Calculated properties

the gas-phase dissociative ionization e⁻ + Ti(NMe2)3(O2CH) → Ti(NMe2)2(O2CH) + NMe2⁺ (rearranged) + 2 e⁻ was studied in B2GP-PLYP-D3(BJ)//ωB97X-D3(BJ) (remark: not checked against measurements), where its thermochemical reaction threshold ΔE(0 K) equals 8.95 eV.

Within B2GP-PLYP-D3(BJ)//ωB97X-D3(BJ), the gas-phase dissociative electron attachment e⁻ + SbH2(NEt2) → SbH(NEt2) + H⁻ (remark: not checked against measurements) is found to have a thermochemical reaction threshold ΔE(0 K) of 2.01 eV.

the gas-phase ion-pair formation e⁻ + InMe2(NC4H8) → InMe(NC4H8)⁺ + CH3⁻ + e⁻ (ligand: pyrrolidino) was studied in CCSD(T)//ωB97X-D3(BJ) (remark: not checked against measurements), where its thermochemical reaction threshold ΔE(0 K) equals 8.74 eV.

the gas-phase dissociative ionization e⁻ + TeCl(OSiMe3) → Te(OSiMe3) + Cl⁺ + 2 e⁻ was studied in B2GP-PLYP-D3(BJ)//ωB97X-D3(BJ) (remark: not checked against measurements), where its thermochemical reaction threshold ΔE(0 K) equals 15.53 eV.